According to LAK on r²SCAN geometries, a Zn atom (neighbours O at 1.87, 1.91, 2.09 and 2.35 Å; H at 1.82 Å; nearest metal Ga at 3.08 Å; 1.82 Å from the defect) at interstitial H (charge 0; as H on metal; nearest metals Zn at 1.8 Å, Zn at 1.8 Å, Zn at 3.4 Å, Zn at 3.4 Å and Ga at 3.5 Å) in low-density amorphous InGaZnO4 (5.53 g/cm³) (remark: a learned potential made the glass; this form is never the stable one in HSE06) has a s contribution to the local spin moment in the PAW sphere of -0.012 electrons, a p-electron spin moment of the atom within its PAW sphere of 0.009 electrons and an on-site d spin population (PAW sphere) of 0.067 electrons.